DFT results

[r²SCAN] SnPt2S2Te3Se, sheet, -1.2% uniaxial strain along a shortest lattice vector: unit cell dimension a = 6.517 Å, lattice parameter b = 6.601 Å, mean NN distance = 2.525 Å, thickness between the outermost atoms = 3.236 Å, shortest bond length from S to its first coordination sphere = 2.393 Å, maximum first-shell bond length around sulfur = 2.584 Å
[HSE06@PBE] thiogallate-type CdAl₂S₄: computed E_g^dir = 4.026 eV; vs measured: band gap = 4.2 eV (tetragonal, approximate)
[PET-OMAD-S+D3(BJ) (machine-learned potential)] CdZnO₂ (P3m1, trigonal), -1.5% biaxial strain in the (0001) plane: energy relative to the unstrained structure = 3.015 meV per atom, mean in-plane stress (negative in compression) = -2.404 GPa
[rev-vdW-DF2] Sc₂Ge₂Te₅ (P-3m1, trigonal): effective mass of electrons = 0.50 m0
[SevenNet-0 (machine-learned potential)] Zr₄InAlC₂ (P-6m2, hexagonal): incompressibility = 119 GPa
[GGA-PBE] Mn2FeO3 (P2/m), -1.5% biaxial strain in the (001) plane: mean density of states in a window of roughly ±0.4 eV centred on E_F = 0.681 states/eV per atom, degree of spin polarisation around E_F = -20.69 %, maximum local spin moment = 4.349 μB, energy relative to the unstrained structure = 3.400 meV per atom, mean in-plane stress (negative in compression) = -3.028 GPa
[MACE-MPA-0 (machine-learned potential)] Ca4As2Se (P-6m2): volume = 36.6 Å3/atom
[r²SCAN] rock-salt InN (Fm-3m): computed E_g^dir = 1.289 eV; vs measured: InN (P63mc): band gap = 0.7 eV (approximate)
[GGA-PBE] antifluorite Na₂S, +0.5% biaxial strain in the (001) plane: lowest optical phonon frequency at Γ (imaginary shown as negative) = 179.7 cm^-1, orientationally averaged electronic relative permittivity ε_r,∞ = 3.487, long-wavelength refractive index n_∞ averaged over polarisation directions = 1.867, signed birefringence (n_ε − n_ω) = 0.000
[GGA-PBE] alpha-NaS, +3% uniaxial strain along [11-20] (remark: doubtful: it includes the strain energy of another functional's geometry): energy relative to the unstrained structure = 0.680 meV per atom
[PBE0@PBE] bütschliite K₂CaC₂O₆, -3% biaxial strain in the (10-10) plane: computed E_g^dir = 7.426 eV
[r²SCAN] LaB₆ (Pm-3m, cubic), +1.5% uniaxial strain along [001], other dimensions held: mean NN distance = 1.869 Å, shortest bond length from La to its first coordination sphere = 3.055 Å, maximum first-shell bond length around lanthanum = 3.073 Å